Computed values

## NaFeF3 (Cmcm), (110) surface, 6.0 Å film
DFT-PBE results
average nearest-neighbour interatomic distance: 2.033 Å
film thickness t from the outermost nuclear positions: 5.159 Å
minimum nearest-neighbour distance: 1.904 Å

## HfTaC2(11-20) surface (R-3m), 4.8 Å thick film
DFT-r2SCAN results
DOS within ~0.2 eV of EF: 0.388 states/eV per atom